Calculated properties

We ran r2SCAN meta-GGA on Ti2V2Mo5 (space group P1) and found that its states at the Fermi level per eV per atom of its element (Ti 3d) is 1.00, its states at the Fermi level per eV per atom of its element (V 3d) is 1.07 and its states at the Fermi level per eV per atom of its element (Mo 4d) is 0.52.
We ran r2SCAN+rVV10 on the tin tantalum telluride SnTa2Te4 (space group P21/c) and found that its states at the Fermi level per eV per atom of its element (Sn 5s) is 0.004, its states at the Fermi level per eV per atom of its element (Sn 5p) is 0.016, its states at the Fermi level per eV per atom of its element (Ta 5d) is 0.065, its states at the Fermi level per eV per atom of its element (Te 5s) is 0.001 and its states at the Fermi level per eV per atom of its element (Te 5p) is 0.013.
When the strontium yttrium palladium germanide Sr2YPd4Ge3 (space group P-4m2) is calculated with r2SCAN meta-GGA, the states at the Fermi level per eV per atom of its element (Sr 4d) is 0.39, the states at the Fermi level per eV per atom of its element (Y 4d) is 0.53, the states at the Fermi level per eV per atom of its element (Pd 4d) is 0.24, the states at the Fermi level per eV per atom of its element (Ge 4s) is 0.045 and the states at the Fermi level per eV per atom of its element (Ge 4p) is 0.50.
When intermetallic DyCuSn (space group P63/mmc) is calculated with r2SCAN meta-GGA, the states at the Fermi level per eV per atom of its element (Dy 5d) is 0.53, the states at the Fermi level per eV per atom of its element (Cu 3d) is 0.081, the states at the Fermi level per eV per atom of its element (Sn 5s) is 0.007 and the states at the Fermi level per eV per atom of its element (Sn 5p) is 0.14.